an O vacancy near the interface of amorphous HfO2 on amorphous In3GaZn2O8, 6.3 Å into the amorphous In3GaZn2O8 from interface 2, total charge +2, reaction: H in the O vacancy + H on a nearby anion → the vacancy + H2
functional: HISS
remark: one path at one site in one model; an end point may not be fully relaxed; the end is hardly a minimum; the products have a lower arrangement; not checked against measurements
reverse reaction barrier: 0.02 eV
reaction energy, ΔE: 1.45 eV

rock-salt LaTe (space group Fm-3m), r2SCAN structure
functional: LAK
remark: without dispersion, so weakly bound layers or chains may lie too far apart
Fermi velocity averaged over the Fermi surface: 7.39 ×10⁵ m/s

clean Cu(111), reaction [C4H10N]* + HfCl4 → Cl* + [C4H10N]HfCl3 at a full inhibitor layer of butylamine (bound by BuNH2 → C4H10N* + ½ H2; 6.1 per nm²), less one molecule per cell,, 1.48 nm² surface unit cell, gas-phase pressure of 10 Pa
functional: transition-state theory on r2SCAN+rVV10
remark: not checked against measurements; with estimated vibrations
−k_B d ln k_des/d(1/T) of the gaseous product at 250 °C: 0.72 eV
log10 A (s⁻¹) for desorption of the gaseous product at 250 °C: 18.9
decadic logarithm of the rate constant for release of the gaseous product from the surface in s⁻¹ at 250 °C: 11.9

CH3CHCHC adsorbed on Al/Ni-terminated NiAl(110)
functional: RPBE//rev-vdW-DF2
remark: the same calculation in rev-vdW-DF2 missed its lab check
formation energy referenced to gas-phase CH4 and H2: 5.59 eV

Ru (space group P63/mmc, #194), freestanding (10-10) thin film (t = 1.88 nm), 16 atomic planes, both surfaces ending in Ru 0.78 Å above the adjacent plane as cut
functional: r2SCAN meta-GGA
remark: magnetic here, unlike the bulk, perhaps spuriously; functionals differ widely on its moments
largest atomic moment, m_max: 0.44 μB
lowest signed atom-resolved magnetic moment (positive along the largest moment): -0.02 μB
Σμ_i over all atoms in the 16-atom cell: 1.00 μB

Si, substitutional bismuth dopant (Bi_{Si}), [defect] = 1×10²⁰ cm⁻³, q = +1, ignoring scattering from mobile carriers
functional: r2SCAN + T-matrix and Boltzmann transport
remark: this method missed its lab check on dopants that give free carriers
lattice thermal conductivity κ_L at 300 K in the mass-only approximation for defect scattering: 57.3 W/m-K
phonon thermal conductivity at 300 K with defect-induced force-constant changes but no mass difference: 135 W/m-K

4H-SiC(0001) slab whose top-layer Si atoms are each capped with a single H, etch step (*C)3SiH + CH3(g) → (*C)3Si• + CH4(g) (CH3• taking H), 0.98 nm² surface cell
functional: HSE06-D3(BJ)//r2SCAN+rVV10 with a CCSD(T) cluster correction
remark: not checked against measurements; on the hexagonally stacked one of this polytype's two terraces
adsorption energy E_ads before reaction (negative = exothermic): -0.10 eV
energy of reaction for infinitely separated reactants and products: -0.63 eV
reaction energy from separated reactants to adsorbed products: -0.73 eV
desorption energy of the gas-phase product: 0.10 eV

the gas-phase ion-pair formation e⁻ + B(OH)2 → B(OH)⁺ + OH⁻ + e⁻
functional: B2GP-PLYP-D3(BJ)//ωB97X-D3(BJ)
remark: not checked against measurements
thermochemical reaction threshold ΔE(0 K): 12.04 eV

gaseous Al2(C4H10NO)2(Me)4 (C4H10NO has SMILES CNCCC[O-]), from the crystal with space group P21/c, 2 formula units per primitive cell
functional: rev-vdW-DF2
dipole moment μ: 0.00 D
minimum harmonic wave number: 27 cm-1
average Al–O bond length: 1.916 Å
average Al–C bond length: 2.002 Å
average Al–N bond length: 2.232 Å

amorphous InGaZnO4 with 6.9 OH groups/nm², F atom (no bond to the surface; accepting an H bond from O) of reacted NF3 (split into FNO (with O from the slab, with no bond to the surface), F (on Ga and Zn) and F (on Ga)), areal coverage of 0.86 per square nanometer
functional: r2SCAN+rVV10
remark: one small patch, and a learned potential made the glass; the surface is metastable, as it has a lower form; other products may be lower
H-to-acceptor distance in the hydrogen bond received from oxygen: 1.63 Å
height along the surface normal, measured from the adsorbate-free slab's topmost heavy atom: 2.0 Å

amorphous multicomponent oxide with In, Ga and Zn cations in a mole ratio of 3:1:1, O atom (bonded to 2 In, 1 Ga and 1 Zn; 3.39 Å from the defect) at an O vacancy (charge 0; the missing O was bonded to 3 In; nearest metals In at 1.9 Å, In at 1.9 Å, In at 2.0 Å, Ga at 3.5 Å and In at 3.8 Å)
functional: r2SCAN meta-GGA
remark: such values missed their lab check; a learned potential made the glass
¹⁷O quadrupole coupling C_Q (eQV_zz/h): 2.90 MHz
quadrupolar asymmetry: 0.70

elementary step W(C2H5)F3* + * → W(C2H5)F2* + F* on W(110)
functional: r2SCAN+rVV10//rev-vdW-DF2
remark: this method puts whole depositions too far uphill
energy change of the surface reaction, each species adsorbed on its own: -0.15 eV

RhH(PF3)4 adsorbed on Rh(111) with an P precoverage of 5.1 nm⁻², surface cell area 1.57 nm²
functional: r2SCAN+rVV10//rev-vdW-DF2
remark: the same calculation in rev-vdW-DF2 missed its lab check on clean surfaces; the slab's lower magnetic state isn't used; it binds differently on the clean surface
change in adsorbate binding energy from the clean surface (positive = weakened, negative = strengthened): 1.50 eV

amorphous multicomponent oxide with In, Ga and Zn cations in a mole ratio of 5:1:3, O atom (bonded to 2 In and 2 Zn; 2.81 Å from the defect) at an O vacancy holding two H (charge 0; as two H on metals; the missing O was bonded to 3 In and 1 Zn; nearest metals In at 1.9 Å, In at 2.5 Å, In at 2.5 Å, Zn at 2.6 Å and In at 3.6 Å)
functional: r2SCAN meta-GGA
remark: not checked against measurements; a learned potential made the glass; with the core hole its sign may differ
initial-state O 1s core-level shift (CLS) from the mean O binding energy in the defect-free film: 0.49 eV
initial-state O 1s core-level shift (CLS) from the same atom's binding energy in the pristine structure: 0.27 eV

tetragonal BaTiO3, tantalum-for-titanium substitution (Ta_{Ti})
functional: r2SCAN with HSE06 band edges
remark: the perfect host is probably unstable at 0 K; a further charge may be stable; this method missed its lab check
highest stable charge state: 1 e
lowest thermodynamically stable charge state: 0.00 e

IrBr2 + Br⁻ channel of DEA to gaseous IrBr3
functional: ωB97M-V//ωB97X-D3(BJ)
remark: not checked against measurements
thermochemical reaction threshold ΔE(0 K): -1.41 eV

H/Al(110) with 1.1 H atoms nm⁻² adsorbed on the originally clean surface, 0.90 nm² surface cell
functional: r2SCAN+rVV10
avg. Bader partial charge prior to modification, surface Al binding 1 added H: -0.07 e
avg. Bader partial charge, surface Al carrying 1 added H, after modification: 0.84 e
average backbond length to Al before the modification for surface Al bound to 1 of the added H (intact backbonds only): 2.789 Å
post-modification average Al–Al back-bond distance (unbroken bonds) at surface Al sites with 1 added H: 2.856 Å

vapor-phase NH3 addition to WOF4 producing W(NH2)(OH)F4
functional: PBE0-D3(BJ)//ωB97X-D3(BJ) (ωB97X-V for some structures)
remark: not checked against measurements
activation enthalpy at 298 K relative to the separated reactants on the singlet surface: 99.1 kJ mol⁻¹

β-Si3N4 (space group P63/m), N on Si's site, charge -1, C1 symmetry, local vibrational mode: the 2nd highest of 2 found about its light atoms, mostly of atoms other than the defect's N, in a phonon gap
functional: r2SCAN meta-GGA
remark: the defect has a further local mode, which wasn't calculated
mode kinetic energy fraction on N at 1.37 Å from the defect's N: 0.43
mode kinetic energy fraction on N at 1.33 Å from the defect's N: 0.17
fraction of the mode's kinetic energy on a nearby Si atom: 0.14
kinetic energy distribution (KED) fraction for the N atom in the defect: 0.06

CsCl-type RuAl(110) / one sheet of h-BN / CsCl-type RuAl(110) junction, listed from the bottom up, matched at 5:12:5 surface cells, strained by up to 1.4%, each crystal's close-packed rows turned from the last one's by 5° then 5°, taking the sheet's zigzag rows
functional: r2SCAN+rVV10
remark: an idealized interface; a layer is distorted or partly rebuilt
interlayer spacing (between the h-BN and the upper RuAl): 2.82 Å
shortest B-Al distance (between the h-BN and the upper RuAl): 2.60 Å
shortest B-Ru distance (between the h-BN and the upper RuAl): 2.55 Å
shortest N-Al distance (between the h-BN and the upper RuAl): 2.33 Å
shortest N-Ru distance (between the h-BN and the upper RuAl): 2.19 Å

O vacancy with added 2 H near the interface of amorphous SiO2 on amorphous InGaZnO4 (model 2), 0.5 Å deep in a-SiO2, measured from interface 2
functional: HSE06 hybrid DFT
remark: one site in one model; includes a wider rearrangement of the stack; the passivant doesn't stay bonded at the defect; not checked against measurements
binding energy of 2 H relative to free atoms (positive = bound), with the Fermi level at the valence band maximum of amorphous InGaZnO4: 9.96 eV
binding energy against dissociation into 2 free H atoms (positive = bound), at E_F = E_V + E_g/2 of amorphous InGaZnO4: 7.34 eV

the reaction ScHI2* → ScI2* + H* on Al/Sc-terminated Al3Sc(111)
functional: rev-vdW-DF2
r(Sc···H) of the scissile bond in the transition structure: 2.76 Å
ν_imag of the transition state (magnitude, slab frozen): 434 cm-1
Bader charge on the adsorbate in the transition state (net): -0.70 e
ΔZPE‡ (forward): -0.03 eV

vacant O site near the boundary between non-crystalline HfO2 and non-crystalline InGa3Zn2O8, interface 1, depth 0.7 Å into a-InGa3Zn2O8, CN(Ga) = 1, CN(Hf) = 1, CN(Zn) = 1, Fermi energy at the a-InGa3Zn2O8 VBM, molecular O2 as reference
functional: HSE06 hybrid DFT
remark: one site in one model; not checked against measurements
defect formation energy in charge state 0: 3.24 eV

isolated AlN(11-20) slab of 10 cation planes built from the P6_3mc wurtzite phase, H2O adsorbed on both faces, 1 per 27 Å² on each
functional: r2SCAN+rVV10
remark: not checked against measurements; sensitive to the arrangement of H
magnitude of the vacuum-level offset between the two faces: 0.00 eV
ionization energy shift with respect to the bare film (referenced to the bulk band edge, average of both faces): 0.15 eV

[OsO4(OH)2]2− in water, singlet with an octahedral ligand arrangement
functional: ωB97M-V/SMD//B3LYP-D4 with 12 explicit outer waters
average summed intrinsic atomic orbital charge of the outer-sphere waters: -0.59 e

H atom loss from gaseous AlH3(CO) to form AlH2(CO)
functional: r2SCAN-D4//ωB97X-D3(BJ)
remark: not checked against measurements
dissociation energy at 0 K: 2.89 eV

amorphous SiO2 with 4.1 OH/nm², tricarbonyl(cycloheptatriene)molybdenum adsorbed on a full inhibitor layer of (dimethylamino)trimethylsilane (bound by SiMe3(NMe2) + H* → SiC3H9* + C2H7N; 2.8 per nm²), less one molecule per cell,, 1.45 nm² supercell
functional: rev-vdW-DF2//r2SCAN+rVV10
remark: not checked against measurements; one patch of a glass that a learned potential made; the slab has a lower form
molecular ΔE_ads (negative for binding): -0.69 eV

the reaction Mo((CH3)3CN)2(N(CH3)2)2* → Mo(CH3C(CH2)(CH3)N)((CH3)3CN)(N(CH3)2)2* + H* on Si-terminated Mo3Si(110)
functional: RPBE//rev-vdW-DF2
remark: this method puts whole depositions too far uphill
energy change of the surface reaction, each species adsorbed on its own: 0.35 eV

rutile TiO2 with 1 Dy for Ti and 1 F for O in 8 formula units, lowest arrangement found, stress-free, space group Cm, the ideal rutile cell's axes a ≤ b, single domain at 0 K and fixed strain
functional: DFT-LDA
remark: the same calculation in r2SCAN+rVV10 missed its lab check; a very soft mode makes the permittivity uncertain along one axis; the cell is polar, so this may be a frozen ferroelectric's response; its symmetry isn't settled; undoped rutile TiO2 comes out much too soft
lower bound on the mean static permittivity: 68
lower bound on the static permittivity along a: 71
lower bound on the static permittivity along b: 71
c-axis static dielectric constant: 63.0

NF3 adsorbed on TiN(111), with a full layer of NH in the places of the next N, coverage 1.08 per nm², reacted: split into NHF2 (with H from the surface, unbound) and F (on Ti), 1 F-N bond opened
functional: r2SCAN+rVV10
remark: not checked against measurements; an idealized termination; other products may be lower
adsorption energy of the reacted state relative to the gas-phase molecule (negative if exothermic): -2.99 eV

amorphous Al2O3 between Ru(0001) electrodes, O atom (bonded to 3 Al at 1.74 to 1.85 Å; 3.5 Å into the amorphous Al2O3 from the electrode's outer plane) in a stack
functional: r2SCAN ΔSCF
remark: atoms' shifts narrowly missed their lab check; one small model of the interface; the stack has a lower, rebuilt form; the shift's zero is unsure by a few tenths of an eV
E_B − ⟨E_B⟩ for O 1s (average taken in amorphous Al2O3, 3–5.5 Å from the metal): -0.04 eV

wurtzite Al0.67Sc0.33N with Zn on 18.8% of the cation sites and compensating vacancies on 6.25% of the N sites, stress-free, one quasi-random Al23Sc16Zn9N45 cell
functional: DFT-LDA
remark: the same calculation in r2SCAN+rVV10 missed its lab check
thickness-extensional coupling factor squared, k_t²: 24.6 %